We ran HSE06-D3(BJ)//r2SCAN+rVV10 on the reaction TiCl4 → TiCl3* + Cl* (dissociative adsorption) on clean anatase TiO2(101) (1.16 nm² cell) and found that its calculated HOMO–LUMO gap of the thin slab before reaction (including surface states) is 4.04 eV, its highest occupied level of the slab relative to the vacuum level before the reaction is -8.58 eV, its vacuum-referenced LUMO level of the slab prior to the reaction is -4.54 eV, its calculated band gap of the thin slab at the transition state (surface states included) is 3.55 eV and its calculated band gap of the thin slab with adsorbed products (surface states included) is 3.49 eV.
When the silicon–hydrogen complex (Si_La–H_i) in hexagonal La2O3 [P-3m1, trigonal] (charge 0, atom: Si with 4 O at 1.65 to 1.68 Å, part of the defect) is calculated with DFT-r2SCAN, the ground-state Bader charge of Si is 3.15 e.
When an O atom (bonded to 4 Zn; 2.44 Å from the defect) at interstitial H (charge -1; as H on metal; nearest metals Zn at 1.6 Å, Zn at 1.7 Å, Zn at 2.8 Å, Zn at 2.8 Å and Ga at 3.0 Å) in amorphous oxide with a metal composition of In:Ga:Zn = 2:1:3 is calculated with DFT-r2SCAN (remark: not checked against measurements; a learned potential made the glass; usually not the lowest form at this charge; without the cell's charged background, about 0.2 eV higher per unit of positive charge; with the core hole its sign may differ), the O 1s binding energy shift in the initial-state approximation, relative to the O mean in the pristine film is 0.01 eV and the ΔEB(O 1s, initial state) with respect to the same site in the defect-free cell is -0.34 eV.
When sphalerite-structure AlN:(Be,Ti) with 8.33 at.% Be and 8.33 at.% Ti relative to all cations (stress-free, one quasi-random Al40Be4Ti4N48 cell) is calculated with r2SCAN+rVV10, the effective CN of N is 4.0 and the mean interatomic distance from N to its bonded neighbors is 1.886 Å.